Computed values

Within r2SCAN+rVV10, BaTe (barium monotelluride) (P6₃/mmc) is found to have a me* (DOS) of 1.1 mₑ, an electron effective density of states (Nc) at 300 K of 3e+19 cm⁻³, a CB1–CB2 separation of 1.24 eV, a valence-band hole effective mass of 0.72 mₑ, a mh* (DOS) of 1.1 mₑ and a Nv at 300 K of 2.8e+19 cm⁻³.

Within r2SCAN+rVV10 shifted to the HSE06 gap, NpSe₂Br₂ (C2/m) is found to have a refractive index n at 13° from [010] (λ = 589 nm) of 2.15, a n (λ = 589 nm, E at 47° to c) of 2.19 and a refractive index n at 28° from [100] (λ = 589 nm) of 2.68.